* Ni$_{2}$PtP in Cmcm: DFT (LDA) crystal density 12.44 g/cm^3, signed distance to the hull of all other phases (positive above) -36 meV/atom, D(E$_{F}$) 0.38 per eV per atom
* Co$_{2}$HfGe in Fm$\bar{3}$m: DFT-r2SCAN crystal density 11.41 g/cm^3, signed distance to the hull of all other phases (positive above) 33 meV/atom, cohesive energy of the solid 5.37 eV atom⁻¹, D(E$_{F}$) 0.17 per eV per atom
* C40 TaGe$_{2}$: DFT-r2SCAN crystal density 11.26 g/cm^3, signed distance to the hull of all other phases (positive above) 26 meV/atom, cohesive energy of the solid 5.44 eV atom⁻¹, D(E$_{F}$) 0.39 per eV per atom; vs lab value: density 11.392 g/cm³ (CrSi2 type, X-ray density)
* Sr$_{2}$SnGe$_{3}$(PO$_{4}$)$_{6}$ in Cm: DFT-PBEsol crystal density 4.07 g/cm^3, signed distance to the hull of all other phases (positive above) 6 meV/atom
* monoclinic TaTe$_{2}$ in C2/m: r2SCAN+rVV10 crystal density 9.04 g/cm^3, signed distance to the hull of all other phases (positive above) -41 meV/atom, cohesive energy of the solid 4.88 eV atom⁻¹, D(E$_{F}$) 0.34 per eV per atom; vs lab value: density 9.4 g/cm³
* HgCl2 in P42/mnm: r2SCAN+rVV10 crystal density 5.47 g/cm^3, signed distance to the hull of all other phases (positive above) 12 meV/atom, cohesive energy of the solid 1.95 eV atom⁻¹; vs lab value: HgCl2 (Pnma): density 5600 kg/m³, cohesive energy 529 kJ/mol, or 1.828 eV per atom (enthalpy of atomisation at 298 K)
* Rb2LiAlF6 in Fm-3m: DFT-r2SCAN crystal density 4.02 g/cm^3, cohesive energy of the solid 4.64 eV atom⁻¹
* KSr$_{7}$V$_{4}$O$_{16}$TeBr in P1: DFT-r2SCAN crystal density 3.97 g/cm^3, signed distance to the hull of all other phases (positive above) 66 meV/atom, cohesive energy of the solid 5.62 eV atom⁻¹
* Rh$_{5}$Cu$_{3}$Ga$_{11}$ in R3m: DFT-r2SCAN crystal density 8.65 g/cm^3, signed distance to the hull of all other phases (positive above) 23 meV/atom, cohesive energy of the solid 4.14 eV atom⁻¹, D(E$_{F}$) 0.21 per eV per atom
* Sr$_{2}$TeSe in R$\bar{3}$m: r2SCAN+rVV10 crystal density 4.72 g/cm^3, signed distance to the hull of all other phases (positive above) 17 meV/atom, cohesive energy of the solid 4.47 eV atom⁻¹
* Ba$_{6}$Mg$_{2}$Sb$_{2}$Te$_{5}$ in R$\bar{3}$m: r2SCAN+rVV10 crystal density 4.93 g/cm^3, signed distance to the hull of all other phases (positive above) 5 meV/atom, cohesive energy of the solid 4.06 eV atom⁻¹
* SnSe in Cmmm: r2SCAN+rVV10 crystal density 6.22 g/cm^3, cohesive energy of the solid 3.47 eV atom⁻¹, D(E$_{F}$) 0.137 per eV per atom; vs lab value: SnSe (Pnma): cohesive energy 619 kJ/mol (heats of formation); SnSe (orthorhombic, Pnma): density 6.18 g/cm³
* ZnPdSe$_{2}$ in P4$_{2}$/mmc: DFT-r2SCAN crystal density 6.10 g/cm^3, signed distance to the hull of all other phases (positive above) 80 meV/atom, cohesive energy of the solid 3.20 eV atom⁻¹
* AlF3 in Pm-3m: DFT-r2SCAN crystal density 3.00 g/cm^3, signed distance to the hull of all other phases (positive above) 10 meV/atom, cohesive energy of the solid 5.41 eV atom⁻¹; vs lab value: AlF3 (R-3c): cohesive energy 2067.5 kJ/mol, or 5.3571 eV per atom (298 K, enthalpy of atomisation at 298.15 K); AlF3 (trigonal, R-3c): density 3.1 g/cm³
* K16Mo7O29 in Pm: DFT-r2SCAN crystal density 2.90 g/cm^3, signed distance to the hull of all other phases (positive above) 40 meV/atom, cohesive energy of the solid 4.80 eV atom⁻¹
* CsLiB$_{2}$C$_{14}$ in Pmmm: DFT-r2SCAN crystal density 2.52 g/cm^3, signed distance to the hull of all other phases (positive above) 27 meV/atom, cohesive energy of the solid 6.86 eV atom⁻¹, D(E$_{F}$) 0.03 per eV per atom
* NaCl-type LaSb: r2SCAN+rVV10 crystal density 6.21 g/cm^3, cohesive energy of the solid 5.03 eV atom⁻¹, D(E$_{F}$) 0.072 per eV per atom; vs lab value: cohesive energy 913 kJ/mol (heats of formation)
* MgGa$_{2}$GeO$_{6}$ in R3: DFT-r2SCAN crystal density 5.76 g/cm^3, signed distance to the hull of all other phases (positive above) 47 meV/atom, cohesive energy of the solid 5.00 eV atom⁻¹
* LiTlBaMgMoO4(PO4)2 in P-3: r2SCAN+rVV10 crystal density 4.98 g/cm^3, signed distance to the hull of all other phases (positive above) 67 meV/atom, cohesive energy of the solid 5.33 eV atom⁻¹
* NiIn3V4O16 in P-1: r2SCAN+U crystal density 4.61 g/cm^3, signed distance to the hull of all other phases (positive above) 44 meV/atom
* Pb$_{3}$CdS$_{4}$ in C2/m: r2SCAN+rVV10 crystal density 7.27 g/cm^3, signed distance to the hull of all other phases (positive above) 25 meV/atom, cohesive energy of the solid 3.54 eV atom⁻¹
* Zn$_{5}$I$_{2}$O$_{12}$ in R3: DFT-r2SCAN crystal density 6.20 g/cm^3, cohesive energy of the solid 3.30 eV atom⁻¹
* Mg$_{5}$PtV$_{12}$O$_{36}$ in P$\bar{1}$: DFT-r2SCAN crystal density 4.10 g/cm^3, signed distance to the hull of all other phases (positive above) 24 meV/atom, cohesive energy of the solid 5.74 eV atom⁻¹
* BaPaW$_{2}$N$_{6}$ in Cmcm: r2SCAN+rVV10 crystal density 8.87 g/cm^3, signed distance to the hull of all other phases (positive above) -82 meV/atom, cohesive energy of the solid 6.66 eV atom⁻¹, D(E$_{F}$) 0.31 per eV per atom